Calculated properties

AlN(10-10), with one NH2 on each top Al and one H on each top N, after adsorbing 8.6 HCl per nm², 0.93 nm² slab cell by r2SCAN+rVV10 -> valence band maximum of the slab's upper half relative to vacuum -6.50 eV, lowest empty level of the top half of the slab, measured from vacuum -2.41 eV
initially clean m-HfO<sub>2</sub>(001) with 2.8 HBr/nm² adsorbed (rearranged structure), 1.05 nm² slab cell by HSE06//r2SCAN+rVV10 -> valence band maximum of the slab's upper half relative to vacuum -7.95 eV, lowest empty level of the top half of the slab, measured from vacuum -2.94 eV